Calculated properties

r2SCAN+rVV10 run on substrate-free ZrO2 film 8 cation layers thick, cut parallel to the (110) plane of the monoclinic P21/c crystal, peroxo groups on both surfaces from 1 additional O per 39 Å² on each (remark: not checked against measurements) finished: spacing between cation layers 1 and 2 (counted from the surface, mean of both faces) = 1.246 Å, spacing between cation layers 2 and 3 (counted from the surface, mean of both faces) = 2.278 Å, spacing between cation layers 3 and 4 (counted from the surface, mean of both faces) = 1.450 Å, spacing between cation layers 4 and 5 (counted from the surface, mean of both faces) = 2.180 Å
r2SCAN+rVV10 run on substrate-free Hf0.5Zr0.5O2 film 7 cation layers thick, cut parallel to the (-101) plane of the monoclinic P21/c crystal, alternating Hf and Zr planes, bare surfaces (remark: not checked against measurements) finished: spacing between cation layers 1 and 2 (counted from the surface, mean of both faces) = 1.734 Å, spacing between cation layers 2 and 3 (counted from the surface, mean of both faces) = 1.837 Å, spacing between cation layers 3 and 4 (counted from the surface, mean of both faces) = 1.970 Å
r2SCAN+rVV10 run on isolated slab with 10 metal-atom layers built from bulk ferroelectric Pca21 HfO2 in the (110) orientation, polar axis along c, clean surfaces (remark: not checked against measurements) finished: spacing between cation layers 1 and 2 (counted from the surface, mean of both faces) = 1.299 Å, spacing between cation layers 2 and 3 (counted from the surface, mean of both faces) = 2.202 Å, spacing between cation layers 3 and 4 (counted from the surface, mean of both faces) = 1.495 Å, spacing between cation layers 4 and 5 (counted from the surface, mean of both faces) = 2.087 Å, spacing between cation layers 5 and 6 (counted from the surface, mean of both faces) = 1.539 Å